First-principles data

Ge(110)/AlGaAs2(100) [zincblende (110)] by r²SCAN+rVV10 with HSE06 band edges → valence band offset Ev(Ge) − Ev(AlGaAs2) 0.973 eV, conduction band offset Ec(Ge) − Ec(AlGaAs2) -0.106 eV
SrO(100)/SnO2(100) interface by r²SCAN+rVV10 → work per unit area to separate the interface into two free surfaces 0.560 J m⁻², shortest interfacial contact distance 2.61 angstrom, interface dipole barrier -1.91 eV
cubic CdSe(110)/TiS2(0001) by r²SCAN+rVV10 with HSE06 band edges → valence band offset Ev(CdSe) − Ev(TiS2) -0.0538 eV, conduction band offset Ec(CdSe) − Ec(TiS2) 0.722 eV
RbIO3(11-20)/MgBr2(0001) by r²SCAN+rVV10 with HSE06 band edges → valence band offset Ev(RbIO3) − Ev(MgBr2) 1.55 eV, conduction band offset Ec(RbIO3) − Ec(MgBr2) -0.318 eV
AlP(110)/Ca2Ta2O7(110) interface by r²SCAN+rVV10 → work per unit area to separate the interface into two free surfaces 1.11 J m⁻², shortest interfacial contact distance 1.82 angstrom, interface dipole barrier 1.47 eV
NdTe(100)/NdS2(100) interface by r²SCAN+rVV10 → shortest interfacial contact distance 2.82 angstrom, interface dipole barrier -1.42 eV
CsCuO(100)/InGaZnO4(11-20) by r²SCAN+rVV10 with HSE06 band edges → valence band offset Ev(CsCuO) − Ev(InGaZnO4) 2.00 eV, conduction band offset Ec(CsCuO) − Ec(InGaZnO4) 1.20 eV
Fd-3m MgRh2O4(100) on P4/nmm BaHfN2(001) by r²SCAN+rVV10 with HSE06 band edges → valence band offset Ev(MgRh2O4) − Ev(BaHfN2) -0.953 eV, conduction band offset Ec(MgRh2O4) − Ec(BaHfN2) 0.0222 eV
Fm-3m Au(111) on P-3m1 Ge2Sb2Te5(0001) by r²SCAN+rVV10 → shortest interfacial contact distance 2.80 angstrom, interface dipole barrier 0.908 eV
P-3m1 MgCl2(0001) on Imm2 SrSi6N8(110), fit 2 by r²SCAN+rVV10 → shortest interfacial contact distance 3.01 angstrom
InP/Hg0.25Cd0.1875Mg0.5625S on InP(110) by HSE06+SOC (remark: this method failed a lab check: barrier for electrons) → conduction band offset Ec(Hg0.25Cd0.1875Mg0.5625S) − Ec(InP) -0.123 eV
Nb3Ge(100) on a MgSiN2(010) substrate by r²SCAN+rVV10 with HSE06 band edges (remark: this method failed a lab check: a barrier's change between two metals on one substrate) → n-type Schottky barrier height 2.52 eV, p-type Schottky barrier height 3.06 eV